Calculated properties

At the DFT (r2SCAN) level, hexagonal SrO (space group P-6m2, no. 187) shows an energy of formation of -2.77 eV per atom. In the lab, SrO (Fm-3m) shows a formation enthalpy of -589.1 kJ/mol (298 K). At the phonons alone in r2SCAN, at 300 K level, Heusler ScPd2Sn (space group Fm-3m) shows a mean free path of electrons at 300 K of 3.8 nm. According to DFT (r2SCAN), ZrOsSb (space group F-43m) has a density of 10.48 g/cm³, an energy above competing phases of 72 meV/atom, a cohesive energy of 5.92 eV/atom and a states at Fermi level of 1.28 per eV per atom. At the rev-vdW-DF2 level, AgNb2S4 (space group P3m1) shows a volume of 18.7 Å³ per atom. According to a learned potential (on structures that it relaxed and DFT didn't), orthorhombic KCu₈Se₈ (space group Cmmm, no. 65) (ion: K, by: vacancy, directions: 1) has a migration barrier for K by vacancies along the easiest path, by a learned potential of 0.59 eV. According to DFT (r2SCAN), tetragonal CaBi₂O₄ (space group I4/mmm, no. 139) has a density-of-states mass of the electrons of 0.35 mₑ, an electron mass in the lightest direction of 0.22 mₑ, an electron mass in the heaviest direction of 0.92 mₑ, an electrons' distance to the next band at their edge of 3.34 eV, a density-of-states mass of the holes of 2.54 mₑ and a hole mass in the lightest direction of 0.78 mₑ. According to hybrid DFT (HSE06), orthorhombic SnI₂ (space group Pnma, no. 62) has a computed band gap of 2.23 eV. Experiment gives SnI2 (C2/m) a band gap of 2.4 eV. At the DFT (r2SCAN) level, tetragonal KBe₄As₃ (space group P4/mmm, no. 123) shows an electronic permittivity of 7.63, a lowest optical vibration at Γ of 85 cm⁻¹ and a highest vibration at Γ, with the longitudinal shift of 563 cm⁻¹.